{"formula": "rock-salt NiO(100)/cubic AlAs(100) heterointerface", "xc": "r2SCAN+rVV10 with HSE06 band edges", "valence band lineup (NiO measured from AlAs) [eV]": -1.59, "conduction band lineup (NiO measured from AlAs) [eV]": 1.06}